Within r2SCAN, ordered Hf0.5Zr0.25Ti0.25O2 in Pmm2 (under 1.5 GPa) is found to have a maximum first-shell Ti–neighbour separation r_max of 1.965 Å and a relative volume variation of -0.851 %. Ge2N2O in Cmc21 was studied in PBE, where its ΔHf equals -0.49 eV per atom.